First-principles data

| Formula | Space group | Functional | Remark | ΔH$_{f}$ [eV per atom] | expt. |
|---|---|---|---|---|---|
| tetragonal SrCaRu$_{2}$O$_{6}$ | I$\bar{4}$2m | PBEsol | - | -1.9 | - |
| Pb2HfTiO6 | I4/m | PBEsol | - | -2.5 | - |
| orthorhombic ZrGeO$_{4}$ | Cmmm | SevenNet-0 (machine-learned potential) | - | -2.4 | - |
| rhombohedral Nb$_{4}$Te$_{3}$ | R$\bar{3}$m | PBEsol | - | 0.1 | - |
| TiSn2Te6 | P-3m1 | optB88-vdW | - | -0.3 | - |
| orthorhombic TiW$_{2}$NbSi$_{4}$ | Pmm2 | PET-OMat-S (machine-learned potential) | - | -0.2 | - |
| Hf2SSe3 | P-3m1 | MACE-MPA-0 (machine-learned potential) | doubtful: it includes the strain energy of another functional's geometry | -1.4 | - |
| rhombohedral ordered Ga$_{0.2}$Sc$_{0.8}$N | R$\bar{3}$m | PBE | doubtful: it includes the strain energy of another functional's geometry | -1.5 | - |
| cubic YScO$_{3}$ | Pm$\bar{3}$m | r2SCAN | - | -3.4 | - |
| monoclinic Sn$_{2}$Sc$_{2}$Se$_{5}$ | Cm | AM05 | - | -1.1 | - |
| MgGeN2 | R-3m | PBE+D3+SOC | doubtful: it includes the strain energy of another functional's geometry | -0.6 | - |
| cubic Dy$_{3}$Fe$_{6}$Si$_{2}$ | Im$\bar{3}$m | PBE | - | -0.3 | - |
| orthorhombic Sm$_{3}$Co$_{4}$Sn$_{2}$As$_{2}$ | Immm | PBE | - | -0.6 | - |
| tetragonal CaTe$_{3}$ | P4/mmm | r2SCAN | doubtful: it includes the strain energy of another functional's geometry | -0.9 | - |
| CuAl | Pm-3m | PBEsol | - | -0.2 | CuAl (C2/m): formation enthalpy = -9.8 kcal/mol (298 K) |
| WReS2Te2 | P-6m2 | r2SCAN | doubtful: it includes the strain energy of another functional's geometry | -0.3 | - |
| trigonal VNbN | P3m1 | PET-OMat-S (machine-learned potential) | - | -0.8 | - |
| Cd3ZnS4 | Cmmm | PBE | doubtful: it includes the strain energy of another functional's geometry | -0.5 | - |
| Pb2SeS | P4mm | PET-OMAD-S (machine-learned potential) | doubtful: it includes the strain energy of another functional's geometry | -0.5 | - |
| rhombohedral LaYSc$_{2}$O$_{6}$ | R32 | PBE | - | -3.4 | - |
| monoclinic NaLi$_{2}$F$_{3}$ | P2$_{1}$/m | SevenNet-l3i5 (machine-learned potential) | - | -2.9 | - |
| hexagonal Dy$_{3}$Mn$_{2}$Co$_{9}$B$_{4}$ | P6/mmm | PBE | - | -0.4 | - |
| monoclinic LiCo$_{2}$O$_{3}$ | C2/c | PBEsol | - | -1.2 | - |
| rhombohedral In$_{6}$CrO$_{12}$ | R$\bar{3}$ | PBE | doubtful: it includes the strain energy of another functional's geometry | -1.5 | - |
| YIn3Te4 | I422 | r2SCAN | - | -0.5 | - |
| rhombohedral ordered Hf$_{0.5}$Zr$_{0.5}$ | R$\bar{3}$m | PBEsol | - | 0.1 | - |
| hexagonal Co$_{3}$Cu | P$\bar{6}$m2 | PBEsol | doubtful: it includes the strain energy of another functional's geometry | 0.1 | - |
| rhombohedral Li$_{2}$F$_{3}$ | R$\bar{3}$c | r2SCAN | doubtful: it includes the strain energy of another functional's geometry | -2.3 | - |
| trigonal Ca$_{3}$SiSe | P3m1 | r2SCAN | - | -1.0 | - |
| tetragonal BaCoSnS$_{4}$ | I$\bar{4}$ | PBE | - | -0.7 | - |
| orthorhombic Sn$_{2}$CSi$_{5}$ | Cmm2 | revPBE+D3(BJ) | - | 0.4 | - |
| elpasolite Rb$_{2}$KFeF$_{6}$ | - | PBE+U | - | -3.0 | - |